At the r²SCAN ΔSCF on r²SCAN+rVV10 geometries level, a surface Y atom (bonded to 5 O, and to Cl of the adsorbate; 0.8 Å below the adsorbate-free surface's top heavy atom; one of 3 alike) beside reacted MoO2Cl2 (split into ClMoO2 (on O and Y) and Cl (on Y)) on Y₂O₃(111) (bixbyite, clean surface) (coverage 0.52 per nm²) (remark: its lab check passed, but had no case like this; other products may be lower; less sure for a transition metal in a compound) shows a core-level Y 3d5/2 binding-energy shift (relative to the substrate's own line) of 0.15 eV, an initial-state part of the Y 3d5/2 shift (relative to the substrate's own line) of 0.08 eV and a final-state (screening) part of the Y 3d5/2 shift (relative to the substrate's own line) of 0.07 eV.